1. Cs2NaSbO4 (I-4): DFT (r2SCAN) volume 22 Å³/atom